the surface reaction TiCl4_ads + Al_ads → TiCl3_ads + AlCl_ads on Al-terminated Al3Ti(110) was studied in rev-vdW-DF2, where its length of the breaking Ti-Cl bond in the transition state equals 2.98 Å, its transition-state Cl–Al distance for the bond being formed equals 2.45 Å, its absolute value of the transition-state imaginary frequency, frozen slab equals 97 cm^-1, its net charge on the adsorbate at the saddle point (Bader partitioning) equals -1.60 e and its ΔE_ZPE‡ for the forward reaction equals -0.02 eV.
Within rev-vdW-DF2, the reaction TiCl4* + Si* → TiCl3* + SiCl* on Si/Ti-terminated C54-TiSi2(131) (axes a < b < c) (remark: the barrier may be too low, as DFT didn't follow the whole path) is found to have a length of the breaking Ti-Cl bond in the transition state of 3.41 Å, a transition-state Cl–Si distance for the bond being formed of 2.55 Å, an absolute value of the transition-state imaginary frequency, frozen slab of 87 cm^-1, a net charge on the adsorbate at the saddle point (Bader partitioning) of -0.70 e and a ΔE_ZPE‡ for the forward reaction of -0.01 eV.
the reaction Al(C2H5)3* + Ti(N(CH3)2)2Cl2* → Al(C2H5)3Cl* + Ti(N(CH3)2)2Cl* on Al-terminated γ-TiAl(110) was studied in rev-vdW-DF2 (remark: close to its periodic image, so may depend on the cell's size; further bonds break past the saddle), where its length of the breaking Ti-Cl bond in the transition state equals 3.58 Å, its transition-state Al–Cl distance for the bond being formed equals 2.98 Å, its absolute value of the transition-state imaginary frequency, frozen slab equals 49 cm^-1, its net charge on the adsorbate at the saddle point (Bader partitioning) equals -2.48 e and its ΔE_ZPE‡ for the forward reaction equals 0.01 eV.
the reaction TiCpCl3* + SiI3* → TiCpCl2* + SiClI3* on Si-terminated TiSi(210) (axes b < c < a) was studied in rev-vdW-DF2 (remark: a lower path, on which other bonds change too, may exist; a much lower path may exist; further bonds break past the saddle), where its length of the breaking Ti-Cl bond in the transition state equals 3.10 Å, its transition-state Cl–Si distance for the bond being formed equals 4.12 Å, its absolute value of the transition-state imaginary frequency, frozen slab equals 68 cm^-1, its net charge on the adsorbate at the saddle point (Bader partitioning) equals -1.21 e and its ΔE_ZPE‡ for the forward reaction equals 0.01 eV.